Calculated properties

formula & theory & remark & result \\
\hline
WSeTe on ZrSSe & HSE06 with r²SCAN's spin-orbit shift & unreliable, as it has next to no gap & computed band gap E$_{g}$ of ZrSSe 1.376 eV; computed band gap E$_{g}$ of WSeTe 1.493 eV \\
zircon-structured ZrSiO$_{4}$ (100)–Pb (111) interface & r²SCAN+rVV10 & this method failed a lab check: a work of adhesion's change between two substrates & W$_{sep}$ 0.45 J m-2; W$_{adh}$ (upper limit 2 × metal surface energy) 0.45 J m-2; wetting angle 92 ° \\
orthorhombic BaMgF$_{4}$ (010) grown on orthorhombic Sb$_{2}$Se$_{3}$ (100) & r²SCAN+rVV10 with HSE06 band edges & - & hole barrier from BaMgF$_{4}$ into Sb$_{2}$Se$_{3}$ -4.83 eV; electron barrier from Sb$_{2}$Se$_{3}$ into BaMgF$_{4}$ 3.29 eV \\
Be$_{3}$W on an a-Al$_{2}$O$_{3}$ substrate & r²SCAN with HSE06 band edges & a learned potential made the glass; doubtful & hole Schottky barrier 4.518 eV \\
BaO-terminated cubic perovskite-structured BaZrO$_{3}$ (001)–Pd (001) interface & r²SCAN+rVV10 & this method failed a lab check: a work of adhesion's change between two substrates & W$_{sep}$ 1.18 J m-2; W$_{adh}$ (upper limit 2 × metal surface energy) 1.18 J m-2; wetting angle 116 ° \\
film of cubic CoAl$_{2}$O$_{4}$ (111) on hexagonal MoS$_{2}$ (0001) & r²SCAN+rVV10 & - & minimum interfacial distance 2.60 Å; interface dipole potential step ΔV 0.42 eV \\
TaB$_{2}$ contact on β-Ga$_{2}$O$_{3}$ ($\bar{2}$01) & DFT (r2SCAN) & - & interfacial energy 0.64 J m-2 \\
Co host with Sr solute at T = 400 K & DFT (r2SCAN) & - & segregation free energy at grain boundaries (ΔF$_{seg}$) -3.021 eV; lowest site segregation energy ΔE$_{seg}$ -3.459 eV; excess volume per solute atom 16.459 Å3 \\
Hg0.625Cd0.375Te/CdTe on CdTe(001) & HSE06 + SOC & - & electron barrier from Hg$_{0.625}$Cd$_{0.375}$Te into CdTe 0.749 eV; hole barrier from Hg$_{0.625}$Cd$_{0.375}$Te into CdTe 0.308 eV; computed band gap E$_{g}$ of Hg$_{0.625}$Cd$_{0.375}$Te 0.210 eV; computed band gap E$_{g}$ of CdTe 1.266 eV \\
tetragonal InGaP$_{2}$ (001) [zincblende (100)] grown on rhombohedral Cs$_{2}$O (10$\bar{1}$4) & r²SCAN+rVV10 with HSE06 band edges & - & hole barrier from InGaP$_{2}$ into Cs$_{2}$O -0.02 eV; electron barrier from Cs$_{2}$O into InGaP$_{2}$ -0.50 eV \\
a-Ta$_{0.9}$Si$_{0.1}$O$_{2.45}$ on Si & r²SCAN with hybrid band edges & a learned potential made the glass; this method failed its lab check & electron injection barrier 0.642 eV; hole injection barrier 4.029 eV \\
MgMn on an a-Al$_{2}$O$_{3}$ substrate & r²SCAN with HSE06 band edges & a learned potential made the glass; doubtful & hole Schottky barrier 5.013 eV \\